First-principles data

When hydrogen grain-boundary diffusion along the CSL Σ5 (210)[001] symmetric tilt boundary in face-centred cubic copper is calculated with DFT-PBEsol (remark: the same calculation in r2SCAN missed its lab check), the segregation energy from its most stable site in bulk Cu (negative if bound) is -0.26 eV.